Computed values

According to PBE0-D3(BJ)/SMD//B3LYP-D4, Si-N bond breaking by H3PO4(aq) in SiCN modeled as a Si(CH3)2(NH2)-NHSiH3 cluster (3 extra explicit H2O, [etchant] = 1 M, associative pathway) (remark: this method missed its lab check; ωB97M-V's Si-N barriers are far below those from measured etch rates) has an overall free-energy barrier ΔG‡ (25 °C, largest climb from the reactants or any earlier minimum) of 37.0 kJ mol⁻¹ and a log10(k_Eyring/s⁻¹) per bond at 25 °C with 1 mol/L etchant of 6.3.

At the LC-ωPBE-D3(BJ)/SMD//B3LYP-D4 level, the aqueous cleavage of the Si-O bond of Si(CH2Cl)(OH)2-OSiH3 (a cluster model of a low-k film or a silane's monolayer) by HF2⁻ (3 extra explicit H2O, [etchant] = 1 M, associative pathway) (remark: this method missed its lab check; the change with temperature is unreliable) shows a log10(k_Eyring/s⁻¹) per bond at 80 °C with 1 mol/L etchant of 2.1.

According to binary-encounter-Bethe (BEB) theory on Hartree-Fock orbitals with an ωB97M-V threshold, gaseous VO2F (name: fluorodioxovanadium) (remark: not checked against measurements; its ionization threshold is unsure; Hartree-Fock's electronic state may differ from DFT's) has a ⟨σ_ion v⟩ for Maxwellian electrons at kT_e = 2 eV of 3.6e-17 m³/s, a ⟨σ_ion v⟩ for Maxwellian electrons at kT_e = 3 eV of 4.5e-16 m³/s, a ⟨σ_ion v⟩ for Maxwellian electrons at kT_e = 5 eV of 4.3e-15 m³/s and a ⟨σ_ion v⟩ for Maxwellian electrons at kT_e = 10 eV of 3e-14 m³/s.

At the DD-r2SCAN level, a B interstitial in zinc-blende SiGe (alloy with ordered site occupancy, spin-only moment 1 μ_B at charge state 0, 0 μ_B at charge state -1, higher-energy metastable configuration at charge state 0) (remark: one charge is never the lowest (negative U); such values missed their lab check) shows an Eem^vert (e⁻ capture, initial q = 0) of 0.29 eV, a vertical optical ionization energy, electron to the conduction band, initial charge state -1 of 0.87 eV, a vertical luminescence energy for valence-band hole capture, initial defect charge -1 of 0.23 eV and a vertical photoionization energy for hole emission from charge state 0 of 0.81 eV.

At the r2SCAN+rVV10 level, a substrate-free HfO2 film with a thickness of 5 cation layers, cut parallel to the (001) plane of the polar Pca21 crystal (bulk polarization along c, pristine surfaces, named by the polarization of the unrelaxed slab) (remark: not checked against measurements) shows a parent bulk phase energy with the monoclinic (P21/c) bulk set to zero of 44.8 meV per cation.

According to r2SCAN-D4//ωB97X-D3(BJ), gaseous Mo(NH3) (name: amminemolybdenum) (remark: not checked against measurements; a ground state's spin is unsure; the ion is at best metastable) has an adiabatic electron affinity EA_ad of 0.25 eV.

At the r2SCAN level, an In atom (with a share of the trapped electrons; neighbours O at 2.11, 2.12, 2.19 and 2.36 Å; nearest metal In at 3.07 Å; 1.75 Å from the defect) at an O vacancy (charge 0; the missing O was bonded to 3 In and 1 Ga; nearest metals In at 1.8 Å, In at 2.0 Å, In at 2.2 Å, Ga at 2.4 Å and Ga at 3.3 Å) in amorphous InGaZnO4 (remark: such values missed their lab check, which had only other elements; a learned potential made the glass) shows a C_Q(¹¹⁵In) of -144 MHz and a ηQ of 0.20.

According to ωB97M-V//ωB97X-D3(BJ), the gas-phase dissociative ionization e⁻ + GeH2(NHMe2) → GeH(NHMe2) + H⁺ + 2 e⁻ (remark: not checked against measurements) has a 0 K thermochemical threshold energy of 16.49 eV.

At the transition-state theory on optB88-vdW//r2SCAN+rVV10 level, the reaction Ru(EtCp)2 → C14H17Ru* + H* (by C-H scission; Ru(EtCp)2 = bis(ethylcyclopentadienyl)ruthenium) at a full inhibitor layer of 1,2,4-triazole (bound by triazole → C2H3N3*; 3.8 per nm²) on pristine Ru(0001) (1.57 nm² supercell, gas pressure 10 Pa) (remark: not checked against measurements; an unconfirmed saddle; assumes that the H is carried off; the inhibitors move aside, over an unknown barrier; with estimated vibrations) shows a common logarithm of the net per-site reaction rate in s⁻¹ at 150 °C, competition from other reactions ignored of -1.1, a common logarithm of the net per-site reaction rate in s⁻¹ at 250 °C, competition from other reactions ignored of -1.2 and a common logarithm of the net per-site reaction rate in s⁻¹ at 350 °C, competition from other reactions ignored of -1.2.

At the optB88-vdW//rev-vdW-DF2 level, Co(tmeda)Cl adsorbed on Co/Si-terminated CoSi(100) precovered with 16.6 Si per nm² (1.56 nm² cell, tmeda: tetramethylethylenediamine) (remark: the same calculation in rev-vdW-DF2 missed its lab check on clean surfaces; an adsorbed state may be short-lived) shows a formation energy with Co(s), CH4(g), NH3(g), HCl(g) and H2(g) as reference species of 2.63 eV.

At the LAK level, Zr5Sb3S [P63/mcm] (r2SCAN-optimized geometry) shows a ballistic conductance per unit area across the (0001) plane of 0.388 ×10¹⁵ S/m², a ballistic conductance per unit area across the (10-10) plane of 0.246 ×10¹⁵ S/m², a ballistic conductance per unit area across the (11-20) plane of 0.250 ×10¹⁵ S/m² and a ballistic conductance per unit area across the (10-11) plane of 0.354 ×10¹⁵ S/m².

At the ωB97M-V//PBE0-D3(BJ) in PySCF level, the gas-phase reaction HfEtCl3 → HfHCl3 + C2H4 (remark: not checked against measurements; the saddle lies below the separated products) shows an enthalpy of activation at 298 K (one step) of 128.1 kJ mol⁻¹.

According to r2SCAN-D4//ωB97X-D3(BJ), dissociative electron attachment to gas-phase AgCl(N2) yielding Ag(N2)⁻ + Cl (remark: not checked against measurements) has a 0 K thermochemical threshold energy of 2.63 eV.

At the HISS level, an O vacancy decorated with H and F near the interface of amorphous SiO2 on amorphous InGaZnO4 (0.8 angstroms inside the InGaZnO4 (amorphous) from interface 1) (remark: one site in one model; a lower structure may be missing; not checked against measurements) shows a binding energy (positive if bound) relative to a free H atom and a free F atom (charge +2 before and after) of 7.97 eV, a binding energy (positive if bound) relative to a free H atom and a free F atom (Fermi level at the VBM of amorphous InGaZnO4) of 7.97 eV, a binding energy (positive if bound) relative to a free H atom and a free F atom (Fermi level at mid-gap of amorphous InGaZnO4) of 7.97 eV and a binding energy (positive if bound) relative to a free H atom and a free F atom (Fermi level at the CBM of amorphous InGaZnO4) of 7.97 eV.

At the HSE06 on r2SCAN geometries level, a Ga atom (bonded to 5 O; 3.93 Å from the defect) at interstitial H (charge -1; as H on metal; nearest metals In at 1.7 Å, Ga at 2.9 Å, In at 3.0 Å, In at 3.4 Å and In at 3.4 Å) in amorphous In-Ga-Zn oxide (In:Ga:Zn = 3:1:2) (remark: such values missed their lab check; a learned potential made the glass; usually not the lowest form at this charge) shows a ⁷¹Ga quadrupolar coupling constant C_Q of -15.4 MHz.

According to LAK on r2SCAN geometries, a Ga atom (bonded to 4 O; 3.31 Å from the defect) at interstitial H (charge -1; as a hydroxyl; nearest metals Zn at 2.6 Å, In at 2.7 Å, In at 2.7 Å, In at 2.8 Å and Zn at 3.0 Å) in amorphous oxide with a metal composition of In:Ga:Zn = 2:1:2 (remark: such values missed their lab check; a learned potential made the glass; metals trap two of the electrons, and in HSE06 such forms are almost never as stable as charge +1; includes a lasting rearrangement of the glass) has a ⁷¹Ga quadrupolar coupling constant C_Q of -16.8 MHz.

At the HSE06//r2SCAN+rVV10 level, the removal of one surface atom as AlBr3(g) on rearranged variant of OH/a-Al2O3 after 3.6 Br-for-OH substitutions per nm² (surface unit cell of 1.11 nm²) (remark: not checked against measurements; a rebuilt layer, which a real surface needn't reach; an upper bound; one patch of a glass that a learned potential made) shows an E_rem, lowest value among the sites found, any ligands sourced from the surface of 5.38 eV.

According to HSE06, aluminum substituting for a threefold-coordinated silicon atom bonded to three nitrogen atoms close to the interface of SiO2 on Si3N4 (2.0 angstroms inside the Si3N4 (amorphous) from interface 1) (remark: one site in one model; the glass itself may hold the carrier; includes a wider rearrangement of the stack; this method missed its lab check) has an ε(+2/0) − E_VBM, a-Si3N4 of 0.64 eV.

According to ωB97X-D3(BJ), gaseous SiH3(NCO) (name: (isocyanato)silane) has a silicon–hydrogen distance (centre to ligand) of 1.478 Å, an internuclear separation R(Si–N) of 1.713 Å, an angle subtended at Si by two H atoms of 110 °, a H-Si-N bond angle (min.) of 108 ° and a maximum bond angle θ(H-Si-N) of 109 °.

According to r2SCAN+rVV10 with HSE06 band edges, substitutional Sn on the Se site in cadmoselite (CdSe) (remark: spin-orbit coupling matters here, and is left out; an unsure finite-size correction) has an ε(+4/+2) − Ev of 0.36 eV and an Ec − ε(+4/+2) of 1.22 eV.

According to r2SCAN, the recoil ejection of F from the surface of pristine TiN(100) after an uptake of 2.8 F atoms nm⁻² (F knocked outward at 0° to the surface normal, no atom higher, 1 F-Ti bond to the substrate, 0.71 nm² supercell at 0 K) has a d(F–Ti) for the bond to the surface before the kick of 1.82 Å, a pre-kick Bader charge of the kicked F of -0.67 e and an average Bader charge on the bonded Ti neighbours prior to recoil of 2.01 e.

At the r2SCAN+rVV10 level, the reaction Si-O + HBr → Si-Br + H-O of one molecule with one Si-O bond in carbon-bridged OSG (SiCOH) with bridging CH2:O = 1:3 (model Si32C16O48H32) (at one 1.62 Å bond picked for a low product, with the attacked Si bonded to 4 O, and the leaving O to 2 Si at an angle of 131° to the bond, before the molecule comes) (remark: the glass is a bond-switching model) shows a q_Bader(attacked Si) of 3.27 e and a Bader charge q(O) of the leaving atom of -1.64 e.

According to LAK on r2SCAN geometries, an O atom (bonded to 1 In, 1 Ga and 2 Zn; 3.29 Å from the defect) at interstitial H (charge +1; as a hydroxyl; nearest metals Zn at 2.2 Å, Zn at 2.5 Å, In at 2.6 Å, In at 2.8 Å and In at 2.8 Å) in amorphous oxide with a metal composition of In:Ga:Zn = 1:1:2 (remark: such values missed their lab check; a learned potential made the glass) has a ¹⁷O quadrupole coupling constant (C_Q) of 3.10 MHz.

At the transition-state theory on r2SCAN+rVV10 level, the reaction SiH2Cl* → SiHCl* + H* (decomposition of an adsorbed fragment; the group's H moves to a surface Si atom that is three or more bonds from its site, and its Si atom bonds to a surface Si atom that is two bonds from its site) at the two atoms of one dimer (Si-SiH2Cl and Si-Cl) on otherwise clean Si(001)-2×1 with an in-plane strain of +3.0% (surface cell area 2.51 nm²) (remark: this method missed its lab check on barriers; a bare dimer is flat rather than buckled in some state; a lower path may exist; on this stretched face a flat dimer may be lower) shows a log10 of k in 1/s for the activated step at a temperature of 400 °C of 3.5, a log10 of k in 1/s for the activated step at a temperature of 600 °C of 5.7, a log10 of k in 1/s for the activated step at a temperature of 800 °C of 7.1 and a log10 of k in 1/s for the activated step at a temperature of 1000 °C of 8.1.

According to r2SCAN+rVV10//rev-vdW-DF2, Si-terminated PtSi(011) slab (axes b < a < c) carrying adsorbed PtI2 (remark: the same calculation in rev-vdW-DF2 missed its lab check) has a surface binding energy of the adsorbate, Eb (negative if bound) of -5.01 eV and a formation energy E_f with respect to solid platinum and gaseous HI and H2 of -3.13 eV.

According to HSE06, oxygen vacancy near the a-Al2O3/a-InGa3Zn2O8 interface (site in the amorphous InGa3Zn2O8 film, 6.5 Å off interface 2, bonds to 1 gallium, 2 indium and 1 zinc) (remark: one site in one model; a metastable level; the glass itself may hold the carrier; this method missed its lab check) has an ε(+1/0) − E_VBM, a-InGa3Zn2O8 of 2.04 eV, a thermodynamic transition level (+1/0), energy below the conduction band minimum of amorphous InGa3Zn2O8 of 0.82 eV, an ε(+1/0) − E_VBM, a-Al2O3 of 1.62 eV and a thermodynamic transition level (+1/0), energy below the conduction band minimum of amorphous Al2O3 of 3.82 eV.

At the HISS + one-dimensional multiphonon theory with HSE06 coupling level, substitutional P on the Si site in alpha-quartz SiO2 [P3221] (M_tot = 1 μ_B at q = 0, M_tot = 0 μ_B at q = -1, metastable state at q = -1) (remark: one charge is never the lowest (negative U); such values missed their lab check badly, and real capture can be far faster) shows a direct multiphonon electron capture cross-section at 300 K, charge state 0 of 6.2e-14 cm².

According to HSE06, substitutional H on the Se site in GeAsSe [Pnna] (remark: a charge may not be stable; this method missed its lab check on levels) has a photoluminescence linewidth at 300 K for recombination of a conduction-band electron with the defect in charge state +1 of 0.46 eV.

At the LAK on r2SCAN geometries level, an In atom (bonded to 6 O at 2.08 to 2.31 Å) in amorphous In2O3 (defect-free, quenched sample 1) (remark: such values missed their lab check, which had only other elements; a learned potential made the glass) shows a C_Q(¹¹⁵In) of 234 MHz.

According to r2SCAN, a Ga atom (bonded to 4 O; 3.40 Å from the defect) at interstitial H (charge +1; as a hydroxyl; nearest metals Ga at 2.6 Å, In at 2.6 Å, In at 2.6 Å, In at 3.0 Å and Zn at 3.2 Å) in amorphous oxide with a metal composition of In:Ga:Zn = 3:1:1 (remark: not checked against measurements; a learned potential made the glass; without the cell's charged background, about 0.2 eV higher per unit of positive charge; with the core hole its sign may differ) has a Ga 1s binding energy shift in the initial-state approximation, relative to the Ga mean in the pristine film of 0.12 eV and a Ga 1s binding energy shift without final-state effects, relative to the same atom in the absence of the defect of 0.01 eV.

At the RPBE + defect scattering theory level, substitutional Mg on the Al site in CuAl [C2/m] (Al sublattice 4i, first neighbor Cu, first-neighbor distance 2.50 Å, cell choice β = 125°) (remark: not checked against measurements) shows an orientationally averaged specific residual resistivity (dilute limit) of 1.45 μΩ cm per at.%.

According to r2SCAN, a Ga atom (bonded to 6 O; to 5 O without the defect; 3.86 Å from the defect) at interstitial H (charge -1; as H on metal; nearest metals Zn at 1.6 Å, Zn at 2.0 Å, Ga at 2.5 Å, In at 3.2 Å and In at 3.2 Å) in amorphous oxide with a metal composition of In:Ga:Zn = 4:2:3 (remark: such values missed their lab check; a learned potential made the glass; usually not the lowest form at this charge) has a ⁷¹Ga quadrupolar coupling constant C_Q of 20.2 MHz and a ηQ of 0.06.